DFT results

## wurtzite GaN [P6_3mc, no. 186], pair made of a substitutional Si impurity at the Ga site and a Ga-site vacancy (Si(Ga)–V(Ga)), q = -2, point group C1
r2SCAN meta-GGA results
remark: the defect has a further local mode, which wasn't calculated
d_min(Si–N) at the defect: 1.688 Å
net integrated spin magnetization: 0 μB